Calculated properties

Compound  Case  Theory  Remark  Energy of the final state relative to the neutral dangling bond alone and HCl in the gas [eV]
a Si dangling bond (backed by two Si and one O) near the interface of HfO2 on Si(001)  0.6 Å into the Si from interface 2, the lower (001) face of Si against HfO2, total charge 0, reaction: Si• + HCl → Si-Cl + H  HISS  one path at one site in one model; the released atom ends up bonded, not free; not checked against measurements  -0.08
near-interface Ge dangling-bond defect backed by one Ge and two Si at SiO2 on relaxed Si0.5Ge0.5(001)  0.9 Å into the Si0.5Ge0.5 from interface 1, total charge 0, reaction: Ge• + HCl → Ge-Cl + H  HSE  one path at one site in one model; the released atom ends up bonded, not free; an end point may not be fully relaxed; the path dips below its end; the products have a lower arrangement; not checked against measurements  0.76